HISS+SOC predicts that tetragonal Ga$_2$Pt$_2$Ca(100) surface (P4/nmm, No. 129) (8.2 Å thick film) has a work function φ of 3.83 eV.
HSE06 hybrid DFT predicts that tetragonal InAgAu(001) surface (P4/nmm, No. 129) (8.7 Å thick film) (remark: doubtful) has a work function φ of 4.52 eV.
DFT-LDA predicts that a (100) film of NiAgZn4 (about 13 Å thick ({001} on the underlying tetragonal axes)) has a work function φ of 4.02 eV.
HSE06 hybrid DFT gives a (110)-oriented film of Cu$_4$RuY$_5$ (~7 Å thick, outermost Cu replaced by Au) a work function φ of 3.51 eV.